Simulation summary

Formula, Case, Method, Remark, Nearest-neighbor Co-Si distance from the antisite atom [Å], Nearest-neighbour Co-Co distance of the antisite atom [Å], Bader charge of the Co antisite [e], Hirshfeld atomic magnetic moment of the Co antisite atom [μB], Atomic volume of the Co antisite from Voronoi tessellation [Å³]
Co replacing Si at the coincidence-lattice interface between Si-terminated CoSi2(111) and N-terminated TaN(0001) in the WC structure, "most stable site, 0.86 nm² per antisite atom, 7:12 coincidence of surface unit cells, 10.9° in-plane rotation, strain in TaN of -2.2% and -2.2%", DFT-r2SCAN, "an idealized interface, with no sites tried inside the TaN; a lower structure may exist; the clean interface may be only metastable", 2.28, 2.48, -0.27, 0.60, 11.0
Co substituting for Si at the coincidence interface of Si-terminated CoSi2(111) with N-terminated wurtzite AlN(000-1), "most stable site, 1.10 nm² per antisite atom, 9:13 coincidence of surface unit cells, 13.9° in-plane rotation, strain in AlN of 0.7% and 0.7%", DFT-r2SCAN, "an idealized interface, with no sites tried inside the AlN", 2.27, 2.51, -0.15, 0.13, 11.7